Calculated properties

With r²SCAN, we obtain for Sr4CaMg [P4/mmm] a quadrupole coupling size (Mg) of 0.884 MHz and a highest NQR line (Mg) of 0.265 MHz.
Calculations on BiMnPa2O8 [I-4] with r²SCAN yield a formation energy of -2.87 eV/atom.